formula & system & method & remark & result \\
\hline
hydrogen-passivated Ge(100)-2×1 surface with one hydrogen atom on each dimer atom & etch step (*Ge)2GeCl2 → the surface without it + GeCl2(g) (GeCl2 leaving; once the site has reacted with 1 HCl), 1.28 nm² cell & transition-state theory on r2SCAN+rVV10 & this method missed its lab check on barriers; the products lie above the transition state; the saddle may be that of another motion & log10 of the rate constant of crossing the barrier in s⁻¹ (25 °C) -20.6; log10 of the rate constant of crossing the barrier in s⁻¹ (250 °C) -5.4; log10 of the rate constant of crossing the barrier in s⁻¹ (600 °C) 2.7 \\
silylated a-SiO$_{2}$ (OSiMe3: 2.1 nm⁻², OH: 2.1 nm⁻²) & etch step (*O)3Si(OH) + HF(g) + NH3(g) → (*O)3SiF + H2O(g) + NH3(g) (HF replacing OH, with NH3 as the proton's relay), at the Si that starts bonded to O at 1.60, O at 1.61, O at 1.62 and O at 1.65 Å, whose 1.62 Å bond breaks, 1.45 nm² cell & transition-state theory on rev-vdW-DF2//r2SCAN+rVV10 & r2SCAN+rVV10 missed its lab check on barriers; a proton is already shared or passed in the adsorbed state; one patch of a glass that a learned potential made; one site of one small amorphous model; the products lie above the transition state & log10 of the rate constant of crossing the barrier in s⁻¹ (from the adsorbed state, 25 °C) -5.4; log10 of the rate constant of crossing the barrier in s⁻¹ (from the adsorbed state, 250 °C) 2.4; log10 of the rate constant of crossing the barrier in s⁻¹ (from the adsorbed state, 600 °C) 6.5 \\
β-Si$_{3}$N$_{4}$(10$\bar{1}$0) with a mixed termination of 4.5 NH$_{2}$ nm⁻² and 4.5 NH nm⁻² & etch step (*N)2SiF2 + HF(g) + H2O(g) → (*N)SiF3 + *NH + H2O(g) (HF breaking the Si-N back bond, with H2O as the proton's relay; once the site has reacted with 1 HF), 1.32 nm² cell & transition-state theory on HSE06-D3(BJ)//r2SCAN+rVV10 with a ωB97M-V cluster correction & r2SCAN+rVV10 missed its lab check on barriers; a lower path may exist & log10 of the rate constant of crossing the barrier in s⁻¹ (from the adsorbed state, 25 °C) -24.0; log10 of the rate constant of crossing the barrier in s⁻¹ (from the adsorbed state, 250 °C) -8.2; log10 of the rate constant of crossing the barrier in s⁻¹ (from the adsorbed state, 600 °C) 0.2 \\
dimer-reconstructed Si(100)-(2×1) surface with each dimer atom capped by one H & etch step (*Si)Si(OH)3 + H2O(g) + H2O(g) → *SiH + H2O(g) + Si(OH)4(g) (H2O breaking the last Si-Si back bond, with a second H2O as the proton's relay; once the site has reacted with 2 H2O), 1.18 nm² cell & transition-state theory on RPBE//r2SCAN+rVV10 & r2SCAN+rVV10 missed its lab check on barriers; a higher saddle may lie on the way; the saddle may be that of another motion & log10 of the rate constant of crossing the barrier in s⁻¹ (from the adsorbed state, 25 °C) -6.9; log10 of the rate constant of crossing the barrier in s⁻¹ (from the adsorbed state, 250 °C) 1.3; log10 of the rate constant of crossing the barrier in s⁻¹ (from the adsorbed state, 600 °C) 5.7 \\
otherwise clean 2×2 reconstruction of the GaAs(111)A face & reaction C(CH3)3* → H* + CH2C(CH3)2(g) (β-hydride elimination; the group's β H atom goes to a surface As atom that is bonded to its site) at two bonded surface atoms (Ga-C(CH3)3 and bare As), 1.66 nm² cell & transition-state theory on r2SCAN+rVV10 & not checked against measurements & log10 of the rate constant of crossing the barrier in s⁻¹ (400 °C) -0.3; log10 of the rate constant of crossing the barrier in s⁻¹ (550 °C) 2.1; log10 of the rate constant of crossing the barrier in s⁻¹ (700 °C) 3.9 \\
hydroxylated α-Al2O3(0001), with 15.3 bridging OH per nm² & reaction O-AlMe2* + N2O → O-AlMe(OMe)* + N2 (oxidant's insertion; following O-H* + AlMe3 → O-AlMe2* + CH4; the grafted Al is bonded to one O and one OH of the surface), 1.37 nm² cell & transition-state theory on ωB97M-V//r2SCAN+rVV10 & not checked against measurements & log10 of the rate constant of crossing the barrier in s⁻¹ (from the adsorbed state, 300 °C) -4.8; log10 of the rate constant of crossing the barrier in s⁻¹ (from the adsorbed state, 400 °C) -2.3 \\
Ru(10-10) with 1.1 Cl per nm² on its terrace & etch step *RuO2Cl + *Cl → RuO2Cl2(g) (the Ru is an adatom, and takes Cl from the terrace), 0.92 nm² cell & transition-state theory on r2SCAN+rVV10 & not checked against measurements; r2SCAN+rVV10's magnetism here may be an artefact; the products lie above the transition state & log10 of the rate constant of crossing the barrier in s⁻¹ (25 °C) 3.4; log10 of the rate constant of crossing the barrier in s⁻¹ (250 °C) 7.4; log10 of the rate constant of crossing the barrier in s⁻¹ (600 °C) 9.5 \\
clean (110) GaP & reaction GaCl3(g) → GaCl2* + Cl* (dissociative adsorption; GaCl2 goes to the P atom and Cl to the Ga atom) at two bonded surface atoms (bare Ga and bare P), 1.25 nm² cell & transition-state theory on RPBE//r2SCAN+rVV10 & r2SCAN+rVV10 missed its lab check on barriers & log10 of the rate constant of crossing the barrier in s⁻¹ (from the adsorbed state, 400 °C) 8.5; log10 of the rate constant of crossing the barrier in s⁻¹ (from the adsorbed state, 550 °C) 9.3; log10 of the rate constant of crossing the barrier in s⁻¹ (from the adsorbed state, 700 °C) 9.9 \\
AlN(10$\bar{1}$0) slab, otherwise clean & reaction In(CH3)2* → InCH3* + CH3* (decomposition of an adsorbed fragment; the group's CH3 moves to a surface Al atom that is three or more bonds from its site, and its In atom bonds to a surface N atom that is two bonds from its site) at two bonded surface atoms (Al-H and N-In(CH3)2), 1.23 nm² cell & transition-state theory on RPBE//r2SCAN+rVV10 & r2SCAN+rVV10 missed its lab check on barriers; the saddle may be that of another motion & log10 of the rate constant of crossing the barrier in s⁻¹ (1600 °C) 12.6 \\
clean Si(001)-(2×1) & reaction PH3(g) → PH2* + H* (dissociative adsorption) at neighbouring atoms of two dimers in one row (bare Ge and bare Ge), 2.36 nm² cell & transition-state theory on RPBE//r2SCAN+rVV10 & r2SCAN+rVV10 missed its lab check on barriers; a state with two lone dangling bonds may have a lower, spin-polarized form; the adsorbed state is at another site & log10 of the rate constant of crossing the barrier in s⁻¹ (from the adsorbed state, 400 °C) 6.4; log10 of the rate constant of crossing the barrier in s⁻¹ (from the adsorbed state, 600 °C) 7.8; log10 of the rate constant of crossing the barrier in s⁻¹ (from the adsorbed state, 800 °C) 8.7; log10 of the rate constant of crossing the barrier in s⁻¹ (from the adsorbed state, 1000 °C) 9.3 \\
GaN(10$\bar{1}$0) slab whose top Ga atoms each carry one NH$_{2}$ and whose top N atoms each carry one H & reaction NH2* + MeOH → OMe* + NH3 (surface group's replacement), 0.99 nm² cell & transition-state theory on HSE06-D3(BJ)//r2SCAN+rVV10 & not checked against measurements & log10 of the rate constant of crossing the barrier in s⁻¹ (from the adsorbed state, 300 °C) 2.2; log10 of the rate constant of crossing the barrier in s⁻¹ (from the adsorbed state, 400 °C) 3.6 \\
InN (000$\bar{1}$) face covered with adsorbed hydrogen & reaction GaCl3(g) + H* → GaCl2* + HCl(g) (exchange with a surface group; the molecule's Cl atom bonds to the surface group's H atom, and the rest of the molecule stays on the surface) at a surface N atom, H on three top atoms in four, 1.30 nm² cell & transition-state theory on r2SCAN+rVV10 & not checked against measurements; the products lie above the transition state; the saddle may be that of another motion & log10 of the rate constant of crossing the barrier in s⁻¹ (from the adsorbed state, 400 °C) -7.3; log10 of the rate constant of crossing the barrier in s⁻¹ (from the adsorbed state, 550 °C) -3.3; log10 of the rate constant of crossing the barrier in s⁻¹ (from the adsorbed state, 700 °C) -0.6 \\
clean, fully strained Si$_{0.75}$Ge$_{0.25}$(001)-2×1, lattice-matched in plane to Si (strain −1.0%) & reaction Ga (adatom) + Si (top layer) → Ga (top layer) + Si (adatom) (an adatom's exchange into the top layer), 2.36 nm² cell & transition-state theory on RPBE//r2SCAN+rVV10 & not checked against measurements; a bare dimer is flat rather than buckled in some state; its electronic state is in doubt; one random arrangement of the alloy & log10 of the rate constant of crossing the barrier in s⁻¹ (400 °C) 1.5; log10 of the rate constant of crossing the barrier in s⁻¹ (600 °C) 4.1; log10 of the rate constant of crossing the barrier in s⁻¹ (800 °C) 5.7; log10 of the rate constant of crossing the barrier in s⁻¹ (1000 °C) 6.8 \\